compound  space group  functional  remark  formation energy [eV per atom]
Sr$_{2}$ScBiO$_{6}$  P4/mmm, tetragonal  PBE  -  -2.34
Mg$_{4}$Sb$_{2}$O  I4/mmm, tetragonal  SevenNet-l3i5 (machine-learned potential)  -  -0.97
WTa$_{3}$SeTe$_{7}$  Pm, monoclinic  LDA  doubtful: it includes the strain energy of another functional's geometry  -0.31
Ta$_{2}$I  C2/m, monoclinic  PET-MAD-S 1.6 (machine-learned potential)  -  0.46
Sr$_{2}$MgPb$_{2}$O$_{7}$  P$\bar{4}$2$_{1}$m, tetragonal  PBEsol+D3  doubtful: it includes the strain energy of another functional's geometry  -1.85
IrSn4  Ccce  LAK  doubtful: it includes the strain energy of another functional's geometry  -0.01
GaBNAs  P$\bar{6}$m2, hexagonal  r²SCAN+D3(BJ)  -  0.09
CdMg$_{4}$S$_{3}$Se$_{2}$  R3m, rhombohedral  PBEsol  -  -1.18